Computed values

With r²SCAN, we obtain for a Ga atom (with a share of the trapped electrons; neighbours O at 1.83, 1.87 and 1.91 Å; nearest metal Ga at 2.64 Å; 1.58 Å from the defect) at an O vacancy (charge 0; the missing O was bonded to 1 In and 2 Ga; nearest metals Ga at 1.6 Å, Ga at 1.6 Å, In at 2.1 Å, Zn at 3.2 Å and In at 3.2 Å) in amorphous In-Ga-Zn oxide (In:Ga:Zn = 2:1:1) (remark: not checked against measurements; a learned potential made the glass; with the core hole its sign may differ) a Ga 1s binding energy shift without final-state effects, relative to the Ga average in the defect-free film of 0.32 eV and an initial-state Ga 1s core-level binding energy shift relative to the same atom in the defect-free structure of 0.25 eV.
With r²SCAN-D4//PBE0-D3(BJ), we obtain for the gas-phase reaction GeMe3(GeH3) → GeMe3 + GeH3 a ΔH_diss(298 K) of the bond of 279.8 kJ mol⁻¹.
Calculations on gaseous VO(NMe2)3 with PBE0-D3(BJ) yield a dipole moment of 2.89 D, an ε_HOMO of -5.68 eV, a theoretical HOMO–LUMO gap of 4.68 eV, a zero point energy of 655.0 kJ mol⁻¹, a S° at T = 298 K of 522 J/(mol K) and a strongest IR band position (harmonic) of 2979 cm-1.
Calculations on aluminum nitride (AlN) (P6_3mc) (WZ phase, relaxed shear along [1-100] on (0001), constant P = −2 GPa, τ and γ referenced to the hydrostatic state) with r²SCAN yield a relative volume change at 1.4% shear strain of 0.0 %, a relative volume change at 3.5% shear strain of 0.0 %, a relative volume change at 7% shear strain of 0.0 %, a relative volume change at 10.5% shear strain of -0.1 %, a relative volume change at 14% shear strain of -0.3 % and a relative volume change at 17.5% shear strain of -0.5 %.
With r²SCAN, we obtain for an O atom (bonded to 2 In and 1 Ga; 3.35 Å from the defect) at an O vacancy holding one H (charge -1; as H on metal; the missing O was bonded to 2 Ga and 1 Zn; nearest metals Zn at 1.4 Å, Ga at 1.4 Å, Ga at 2.0 Å, Zn at 3.4 Å and Zn at 3.7 Å) in amorphous InGaZnO4 generated with a cooling rate of 3 K/ps (remark: such values missed their lab check; a learned potential made the glass; it may ionize in a larger cell; metals trap two of the electrons, and in HSE06 such forms are almost never as stable as charge +1) a ¹⁷O quadrupole coupling constant (C_Q) of 3.46 MHz and an EFG asymmetry parameter η of 0.34.
Calculations on O⁻ formation from gas-phase ReO2⁻ by neutral loss of ReO with ωB97M-V//ωB97X-D3(BJ) (remark: not checked against measurements; a ground state's spin is unsure; lacks the spin-orbit correction) yield a ΔE_diss(0 K) of 7.72 eV.
With r²SCAN, we obtain for iridium (Ir) (Fm-3m) (fully relaxed (110)[1-10] shear deformation) (remark: past the first instability in r2SCAN) a bond length d of the most stretched Ir–Ir pair at a shear strain of 14% of 2.829 angstrom, a bond length d of the most stretched Ir–Ir pair at a shear strain of 17.5% of 2.862 angstrom, a bond length d of the most stretched Ir–Ir pair at a shear strain of 21% of 2.896 angstrom, a bond length d of the most stretched Ir–Ir pair at a shear strain of 24.5% of 2.931 angstrom, a bond length d of the most stretched Ir–Ir pair at a shear strain of 28% of 2.968 angstrom and a bond length d of the most stretched Ir–Ir pair at a shear strain of 29.8% of 2.987 angstrom.
With HSE, we obtain for wurtzite AlN with Mg on 12.5% of the cation sites and W on 4.17% of the cation sites (stress-free, one quasi-random Al40Mg6W2N48 cell) a static k value perpendicular to the c-axis at fixed strain of 8.47 and a clamped static relative permittivity along the c axis of 10.73.
With r²SCAN+rVV10//rev-vdW-DF2, we obtain for the reaction Ta((CH3)3CN)(N(CH3)2)2* → Ta(N(CH3)2)2* + (CH3)3CN* on N-terminated ε-TaN(10-11) (remark: the same calculation in rev-vdW-DF2 missed its lab check; the saddle has no imaginary mode on a rigid slab) an activation energy from the adsorbed reactant of 1.11 eV.
With RPBE//rev-vdW-DF2, we obtain for the reaction Rh(C2H4)2(acac)* → Rh(C2H4)(acac)* + C2H4* on Rh(211) (acac: acetylacetonate) (remark: this method puts whole depositions too far uphill) a reaction energy relative to isolated adsorbed species, without coadsorbate interactions of -1.40 eV.
Calculations on gaseous FeBr2(CO)2⁻ (quartet, anion of: dibromodicarbonyliron) with ωB97X-D3(BJ) yield a ZPVE of 0.433 eV, a lowest normal-mode frequency (harmonic) of 40 cm-1 and a maximum harmonic vibrational wavenumber of 2130 cm-1.
Calculations on a surface N atom (bonded to 5 Ti, and to Hf of the adsorbate; 0.2 Å above the adsorbate-free surface's top heavy atom) beside the adsorbed product of the step Hf(NEtMe)4 → Hf(NEtMe)3* + NEtMe* on clean TiN(100) (adsorbate coverage of 0.86 per nm²) with PBEsol ΔSCF on r²SCAN+rVV10 geometries (remark: its lab check passed, but had no case like this; the product may have lower forms; the hole is probably overscreened in this small cell) yield a N 1s BE (vs. E_F, one-point calibration to experiment) of 397.66 eV and a N 1s BE shift from the substrate signal of 0.22 eV.